DFT results

trigonal Al2Ge2Se2S3 (P3m1) by rev-vdW-DF2 (remark: doubtful: the result may have an error that comes from the set-up or the analysis) -> average distance from the Al site to the atoms in its nearest-neighbour shell 2.502 Å
Al3NAsSb (P3m1) by PBEsol (remark: doubtful: the result may have an error that comes from the set-up or the analysis) -> average distance from the Al site to the atoms in its nearest-neighbour shell 2.371 Å
Al2SbBr (Cm) by PBE+D3(BJ) -> average distance from the Al site to the atoms in its nearest-neighbour shell 2.649 Å
AlGaNAs (Pm) by PBE -> average distance from the Al site to the atoms in its nearest-neighbour shell 1.956 Å
Al2NP (Cm), on the lattice of Ga2NP by PBEsol (remark: doubtful: the result may have an error that comes from the set-up or the analysis) -> average distance from the Al site to the atoms in its nearest-neighbour shell 2.118 Å
monoclinic Al4GeO8 (C2/m) by PBE -> average distance from the Al site to the atoms in its nearest-neighbour shell 1.877 Å
Al3As3N8 (Pm) by PBE -> average distance from the Al site to the atoms in its nearest-neighbour shell 1.875 Å
monoclinic TaNbAl4 (P2) by PBEsol -> average distance from the Al site to the atoms in its nearest-neighbour shell 2.977 Å